Calculated properties

[DFT (r2SCAN)] Tl3MnSb2S6 in P-1, no. 2: magnitude of the Sb quadrupole coupling constant = 180 MHz, highest Sb NQR frequency = 54.0 MHz
[DFT (r2SCAN)] BaSr4Mg in P4/mmm: magnitude of the Mg quadrupole coupling constant = 0.960 MHz, highest Mg NQR frequency = 0.288 MHz
[DFT (r2SCAN)] Mg2ZnGa in P4/mmm, no. 123: magnitude of the Zn quadrupole coupling constant = 1.91 MHz, highest Zn NQR frequency = 0.572 MHz, EFG tensor eigenvalue V_zz for Ga = -2.25 ×10²¹ V/m², asymmetry parameter η of the Ga EFG tensor = 0.00, magnitude of the Ga quadrupole coupling constant = 9.29 MHz, highest Ga NQR frequency = 4.65 MHz
[r²SCAN+rVV10] Rb2Li2USe4 in C2/m, no. 12: magnitude of the Li quadrupole coupling constant = 0.035 MHz, highest Li NQR frequency = 0.018 MHz